{"compound": "In2IrMgBa", "space_group": "P4/mmm", "method": "DFT (r2SCAN)", "density of states at the Fermi level with spin-orbit coupling [per eV per atom]": 0.47}